First-principles data

Within HSE06, ordered Ba0.25Sr0.75Cl2 (Pm-3m, No. 221) (remark: doubtful: it includes the strain energy of another functional's geometry) is found to have an energy of mixing from SrCl2 and BaCl2 in the Fm-3m structure of 6.290 meV/atom.
ordered Ba0.5Sr0.5Cl2 (P4/mmm, No. 123) was studied in r2SCAN50 (remark: doubtful: it includes the strain energy of another functional's geometry), where its energy of mixing from SrCl2 and BaCl2 in the Fm-3m structure equals 8.285 meV/atom.